{"compound": "Cd2Mg2S3Te", "space_group": "Pmmm", "system": "under 2 GPa pressure", "method": "DFT-r2SCAN", "mean atomic volume [Å³ per atom]": 20.8}
{"compound": "gallium aluminum phosphide GaAlP2", "space_group": "P-4m2", "system": "+0.5% biaxial strain parallel to (001)", "method": "RPBE", "mean atomic volume [Å³ per atom]": 21.7}